According to GW (G₀W₀@PBE), CsCl-type TlI in Pm-3m has a calculated band gap of 2.26 eV. Experimentally, TlI (Cmcm) has a band gap of 2.8 eV.
According to PBEsol, ordered Sn0.25Ge0.125Si0.625 in P-42m (remark: doubtful: the gap is so narrow that the bands may be crossed or inverted) has a calculated band gap of 0.14 eV.
At the rev-vdW-DF2 level, Hf3Pb3C4Ge2 in P3m1 shows a calculated band gap of 0.00 eV.
According to HSE06, magnesium tin oxide (MgSnO2) in I4mm has a calculated band gap of 2.90 eV.
At the r2SCAN level, palladium nickel boride (Pd2NiB3) in Cmcm (under uniaxial strain of +2% in the [010] direction) shows a calculated band gap of 0.00 eV.
According to LDA+U, TeCrO6 in Pm has a calculated band gap of 1.03 eV.
At the vdW-DF-cx level, cuprite (Cu2O) shows a calculated band gap of 0.50 eV. In experiments on Cu2O (Pn-3m), the band gap is 2.1 eV (298 K).
At the HSE06@PBE level, KLaSiS4 in P21/m (-1.5% uniaxial strain along [100]) shows a calculated band gap of 3.86 eV.
At the r2SCAN level, scandium lutetium oxide (ScLuO3) in P3m1 (constrained to the AlLuO3 lattice) shows a calculated band gap of 4.39 eV.
At the PBE level, palladium nickel germanide (Pd3NiGe4) in Pm (under 10 GPa pressure) shows a calculated band gap of 0.00 eV.
At the RPBE level, Ga2AlSb3 in P3m1 (remark: doubtful: the gap is so narrow that the bands may be crossed or inverted) shows a calculated band gap of 0.03 eV.
At the TPSS level, barium hafnium titanium oxide (Ba2HfTiO6) in Fm-3m shows a calculated band gap of 2.49 eV. In experiments on BaHf0.5Ti0.5O3 (alloy, amorphous), the optical gap is 4.6 eV (film, spectroscopic ellipsometry).